crystal & symmetry & system & method & remark & result \\
\hline
WGeSi & - & thin (110)-oriented layer, ~12 Å thick & DFT-PBE & - & average DOS within approximately ±0.2 eV of the Fermi level 0.628 states/eV per atom \\
alpha-Sr$_2$VO$_4$ & I4/mmm, no. 139 & (001) surface, 18.8 Å slab & DFT-r2SCAN & - & average DOS within approximately ±0.2 eV of the Fermi level 0.313 states/eV per atom; spin polarization around the Fermi energy 96.63 %; highest spin magnetic moment among all atomic sites 0.806 Bohr magnetons \\
Cu & - & (110) surface, 8.7 Å slab & DFT-PBE & - & average DOS within approximately ±0.2 eV of the Fermi level 0.283 states/eV per atom \\
TaMo2 & Cmcm & - & DFT-PBEsol & - & average DOS within approximately ±0.2 eV of the Fermi level 0.452 states/eV per atom; modulus of rigidity (Hill average) 113.6 GPa; Young's modulus (Voigt–Reuss–Hill average) 297.4 GPa \\
LiZrSiP & P4/nmm, no. 129 & (100) surface, 7.1 Å slab & DFT-PBE & - & average DOS within approximately ±0.2 eV of the Fermi level 0.412 states/eV per atom \\
TiMoS$_4$ & Cm, no. 8 & 2D sheet, 2 monolayers & DFT-PBE & - & average DOS within approximately ±0.2 eV of the Fermi level 0.539 states/eV per atom \\
CdI2-type PdTe$_2$ & - & (10-10) surface, 7.0 Å slab & DFT (LDA) & - & average DOS within approximately ±0.2 eV of the Fermi level 0.256 states/eV per atom \\
MgAg & R-3m & (10-10) surface, 4.3 Å film & DFT (LDA) & doubtful & average DOS within approximately ±0.2 eV of the Fermi level 0.459 states/eV per atom \\